Calculated properties

ordered Hf$_{0.5}$Zr$_{0.5}$S$_{0.25}$Se$_{1.75}$ in P3m1, Te incorporated on the Se sublattice (Te$_{\mathrm{Se}}$) (site 2 of 7), 1 in 28; r2SCAN+D3(BJ); ΔE$_{sub}$ 0.83 eV
Sr2ScTaO6 in C2/m; HSE06; unit cell dimension a 9.841 Å; b-axis length 5.696 Å; c 5.719 Å
chalcopyrite ZnGeP2 in I-42d, Sn substituting for Ge, 1 in 16; SevenNet-0+D3(BJ) (machine-learned potential); ΔE$_{sub}$ 0.16 eV
MoCo$_2$Pt, (100) film, about 7 Å thick; PBEsol; unit cell dimension a 3.651 Å; b-axis length 7.545 Å; average distance from each atom to its closest neighbor 2.461 Å; thickness excluding van der Waals radii 5.521 Å
Sc$_2$SbTe in R$\bar{3}$m, (11$\bar{2}$0) surface plane, 8.2 Å film; HISS; theoretical band gap E$_g$ 0.00 eV
VSn in P6/mmm, (10$\bar{1}$0) surface plane, 12.5 Å film; SCAN+rVV10; average DOS within approximately ±0.2 eV of the Fermi level 0.661 states/eV per atom
ordered Ga$_{0.25}$Al$_{1.75}$NP in Cm, neutral P vacancy (V$_{\mathrm{P}}$) (site 4 of 4), 48-atom cell, from the pure elements; LDA (remark: doubtful: it includes the strain energy of another functional's geometry); formation energy 1.87 eV
Hf$_2$PtS$_2$TeSe$_3$ in Cm; rev-vdW-DF2; energy relative to the composition-weighted average of Hf$_2$PtS$_2$Se$_4$ and Hf$_2$PtS$_2$Te$_4$ in their Cm forms 27.24 meV per atom
ordered K$_{2.5}$Li$_{0.5}$Sb in R$\bar{3}$m; PET-OMAD-S+D3(BJ) (machine-learned potential); Hill shear modulus 7.11 GPa; Young's modulus E in the Hill approximation 18.53 GPa; elastic modulus C$_{11}$ 33.70 GPa; elastic modulus C$_{12}$ 13.36 GPa; elastic modulus C$_{13}$ 1.90 GPa; elastic modulus C$_{33}$ 39.29 GPa
Cs$_2$SrMnBr$_6$ in P$\bar{3}$m1; r2SCAN+rVV10; theoretical band gap E$_g$ 2.97 eV
IrSbP in P2$_1$/c, (010) surface plane, 12.3 Å film; PBEsol; valence band maximum below the vacuum level 4.94 eV
TiPd$_{12}$Sn$_3$ in P4/mmm, Sb incorporated on the Sn sublattice (Sb$_{\mathrm{Sn}}$) (site 2 of 2), 1 in 6; PBEsol; ΔE$_{sub}$ 0.53 eV